First-principles data

Task: estimate the r2SCAN on HSE06 geometries result for Pd on Al's site in wurtzite AlN in P63mc (charge +2, spin 1/2, about Cs symmetry).
Answer: net spin magnetization summed over all Al sites 0.04 electrons, net spin magnetization summed over all N sites 0.61 electrons and net spin magnetization summed over all Pd sites 0.35 electrons

Task: estimate the PBEsol on HSE06 geometries result for N<sub>O</sub>–Cl<sub>O</sub> in alpha-aluminium oxide in R-3c, No. 167 (charge state +1, total spin 1/2, approximate point group C1).
Answer: net spin magnetization summed over all Al sites 0.04 electrons, net spin magnetization summed over all Cl sites 0.07 electrons, net spin magnetization summed over all N sites 0.74 electrons and net spin magnetization summed over all O sites 0.16 electrons